First-principles data

| compound | symmetry | system | functional | energy relative to the unstrained cell [meV/atom] | mean in-plane stress, positive in tension [GPa] |
|---|---|---|---|---|---|
| Sn2Ge3C | P3m1 | +1.2% biaxial strain in the (10-10) plane | MACE-MPA-0 (machine-learned potential) | 1.992 | 1.161 |